DFT results

When the gas-phase dissociative ionization e⁻ + Sn(OH)(dmamp) → Sn(dmamp) + OH⁺ + 2 e⁻ (dmamp: 1-dimethylamino-2-methyl-2-propoxo) is calculated with r²SCAN-D4//ωB97X-D3(BJ) (remark: not checked against measurements), the thermochemical threshold energy at 0 K is 17.09 eV. When CO adsorbed on Si-terminated tetragonal MoSi<sub>2</sub>(112) (slab area 1.24 × 10⁻¹⁴ cm² per cell) is calculated with rev-vdW-DF2 (remark: not checked against measurements; at best metastable in rev-vdW-DF2; lies above a mixture of thinner and denser layers in rev-vdW-DF2), the mean adsorption energy per adsorbate (negative if bound) (12.9 per nm²) is -0.41 eV. We ran rev-vdW-DF2 on the dissociation of adsorbed BHF into adsorbed BH and F on W(110) (remark: not checked against measurements) and found that its reaction energy (each species adsorbed separately) is 0.14 eV. We ran r²SCAN on HSE06 geometries on a Cl–vacancy defect pair (Cl<sub>O</sub>–V<sub>O</sub>) in monoclinic ZrO<sub>2</sub> (charge -2, spin 1/2, on the O site with 4 Zr at a mean 2.21 Å and the O site with 3 Zr at a mean 2.09 Å, about C1 symmetry, nucleus: Cl with 3 Zr at 2.41 to 2.59 Å and 3 O at 2.67 to 2.73 Å, part of the defect, 4.38 Å from the atom with the most spin) (remark: the isotropic part lacks core polarization; in a test radical the isotropic part was over 25% off the all-electron value) and found that its isotropic ³⁵Cl hyperfine coupling a is 0.51 MHz and its axial ³⁵Cl hyperfine coupling b (A∥ = a + 2b) is 0.30 MHz. We ran harmonic transition-state theory on rev-vdW-DF2 on the reaction Mo(C6H6)2* + O* → Mo(C6H6)* + cyclo[CH(O)CHCHCHCHCH]* on Mo(110) (remark: this method missed its lab check on barriers; the path may rise further; only an estimate, as no saddle converged) and found that its log10 of the forward rate constant in s⁻¹ (200 °C, per site at unit coverages) is -1.0, its log10 of the forward rate constant in s⁻¹ (300 °C, per site at unit coverages) is 1.2, its log10 of the forward rate constant in s⁻¹ (400 °C, per site at unit coverages) is 2.8 and its log10 of the backward rate constant in s⁻¹ (300 °C, per site at unit coverages) is -11.0. We ran DD-PBE0 on HSE06 geometries on Zn on Si's site in α-quartz SiO2 (P3221) (charge -1, spin 1/2, about C2 symmetry, nucleus: Si with 4 O at 1.58 to 1.63 Å, 1.58 Å from the atom with the most spin, mean of 2 alike) and found that its net spin on the atom (in its Voronoi cell) is -0.001 electrons. When a C atom (bonded to H, 2 C and Ir; C-C 1.43 Å, C-Ir 2.24 Å; one of 2 alike) of gaseous (1,5-cyclooctadiene)(ethylcyclopentadienyl)iridium (Ir(EtCp)(cod)) (in the isolated-molecule limit) is calculated with r²SCAN ΔSCF on r²SCAN+rVV10 geometries (remark: its lab check passed, but lacked some of these elements), the core-level C 1s binding energy (from the vacuum level, calibrated to one measured line) is 289.93 eV, the core-level C 1s binding-energy shift (relative to C bonded to 4 H in gaseous CH4) is -0.91 eV, the initial-state part of the C 1s shift (relative to C bonded to 4 H in gaseous CH4) is 1.01 eV and the final-state (screening) part of the C 1s shift (relative to C bonded to 4 H in gaseous CH4) is -1.92 eV. We ran r²SCAN with HSE06 band edges on Er substituting for Ti (Er<sub>Ti</sub>) in rutile TiO<sub>2</sub> (P4<sub>2</sub>/mnm) (remark: the host's gap is unsure; the carriers probably lie mostly on the host's atoms; this method missed its lab check; 4f levels left out) and found that its transition level above valence band (+1/-1) is 0.36 eV and its transition level below conduction band (+1/-1) is 3.02 eV.